First-principles data

compound, symmetry, functional, result
AcAgSeS, R-3m, r2SCAN+rVV10 shifted to the HSE06 gap, static refractive index n(0) 2.55; ε_∞ 6.51; real part of the complex refractive index at 589 nm 2.78; birefringence Δn at long wavelengths 0.058; birefringence (λ = 589 nm) 0.102; threshold energy for direct absorption of 1 per micrometer 2.40 eV
Rb2S2, Immm, r2SCAN+rVV10 shifted to the HSE06 gap, static refractive index n(0) 1.74; ε_∞ 3.02; real part of the complex refractive index at 589 nm 1.79; birefringence Δn at long wavelengths 0.197; birefringence (λ = 589 nm) 0.223; Abbe number V_d 19